Simulation summary

Task: estimate the DFT (PBEsol) result for NaAgCdSiO4 (I-4, No. 82).
Answer: θD from the mean sound velocity 279.9 K

Q: What does HSE06 hybrid DFT give for CrCu3Te2Se2 (Cmm2, No. 35)?
A: The net magnetization is 0.1 Bohr magnetons per atom.

Task: estimate the DFT (PBEsol) result for In2SnS (I-42d).
Answer: formation energy per atom -0.2 eV per atom

Q: What does SevenNet-0+D3(BJ) (machine-learned potential) give for TaNbO2Br4I2 (Cm, No. 8) (+1.6% uniaxial strain parallel to [001])?
A: The total energy per atom referenced to zero strain is 0.135 meV atom⁻¹ and the longitudinal stress in uniaxial tension (+) or compression (−) is 0.100 GPa.

Task: estimate the HSEsol result for Sn2SSeTe2 (P3m1) (-1% biaxial strain in the (0001) plane).
Answer: DOS within ~0.2 eV of EF 0.140 states/eV per atom

Task: estimate the DFT (PBEsol) result for Mg2Cd2SeTe3 (Fmm2, No. 42).
Answer: conduction-band effective mass 0.12 m₀

Q: What does MACE-MPA-0 (machine-learned potential) give for MgAg2SnTe4 (I-4, No. 82) (-1.2% uniaxial strain parallel to [100])?
A: The volume is 35 A^3/atom.

Q: What does MS0 give for TiVCo2As2 (P-4m2, No. 115)?
A: The DOS within ~0.2 eV of EF is 0.214 states/eV per atom, the spin polarization P close to the Fermi level is 93.45 % and the maximum local spin moment is 1.220 Bohr magnetons.

Q: What does r2SCAN meta-GGA give for MgGeZn2S4 (Pmm2, No. 25) (remark: doubtful)?
A: The conduction-band effective mass is 0.44 m₀.

Q: What does PET-OMat-S (machine-learned potential) give for PbSi2CGe2 (P3m1, No. 156) (under biaxial strain of +3% in the (11-20) plane)?
A: The total energy per atom referenced to zero strain is 17.73 meV atom⁻¹ and the mean biaxial stress (tension positive) is 4.211 GPa.

Task: estimate the DFT (PBEsol) result for Rh3Pt (Cmmm, No. 65).
Answer: formation energy per atom 0.0 eV per atom

Task: estimate the RPA@r2SCAN result for RuPtAl2 (P4/mmm).
Answer: enthalpy of mixing ΔH_mix from the Pm-3m end members RuAl and PtAl -173.8 meV atom⁻¹

Q: What does rSCAN give for zinc-blende CdS (F-43m, No. 216) (uniaxial strain ∥ [111]: +1.5%, transverse dimensions constant)?
A: The calculated minimum direct band gap is 1.292 eV.
Measurements on unstrained CdS (sphalerite, F-43m) find a band gap of 2.4 eV.

Q: What does evGW@r2SCAN give for NaSrLaBr6 (P3, No. 143)?
A: The calculated minimum direct band gap is 7.078 eV.

Q: What does SevenNet-l3i5 (machine-learned potential) give for Al7P2As3N2 (R3m, No. 160)?
A: The frequency of the lowest Γ-point optical mode (negative values denote imaginary frequencies) is 39.91 cm-1.

Q: What does rVV10+SOC give for CrSe2 (Cmcm, No. 63)?
A: The maximum local spin moment is 0.975 Bohr magnetons and the maximum absolute site-resolved orbital moment m_orb is 0.002 Bohr magnetons.

Task: estimate the r2SCAN meta-GGA result for Ga3BP3Sb (Amm2, No. 38) (at the lattice parameters of Al3BP3Sb).
Answer: avg. NN distance rNN 2.219 Å and average distance from the Ga site to its 4 nearest neighbors 2.413 Å

Q: What does HSEsol give for Mg3La3Zn2Al (P-62m, No. 189)?
A: The elastic stiffness constant C33 is 82.78 GPa, the elastic stiffness constant C44 is 39.58 GPa, the Poisson's ratio from the Hill-averaged bulk and shear moduli is 0.294, the longitudinal wave velocity of the polycrystalline aggregate is 4.086 km s⁻¹, the transverse elastic wave velocity in the polycrystal is 2.207 km s⁻¹ and the θD from the mean sound velocity is 250.0 K.

Q: What does r2SCAN meta-GGA give for In2GaAlAs4 (P-4m2, No. 115)?
A: The volume is 26 A^3/atom.

Q: What does r2SCAN+rVV10 give for ScGe2SbS5 (Cm)?
A: The formation energy per atom is -0.8 eV per atom.

Q: What does SevenNet-l3i5+D3(BJ) (machine-learned potential) give for InNbO4 (Cmmm, No. 65)?
A: The formation energy per atom is -2.1 eV per atom.

Q: What does HSE06 hybrid DFT give for HfNb3O6 (R-3, No. 148)?
A: The cell length a is 8.136 Å, the length of lattice vector c is 14.51 Å, the density ρ is 6.629 g/cm^3 and the avg. NN distance rNN is 2.044 Å.

Task: estimate the r2SCAN meta-GGA result for Sn3GeSi2 (P-1, No. 2).
Answer: avg. distance from Sn to its 4 NNs 2.707 Å

Task: estimate the DFT (PBEsol) result for Ca4AsSbO (I4mm, No. 107).
Answer: θD from the mean sound velocity 362.5 K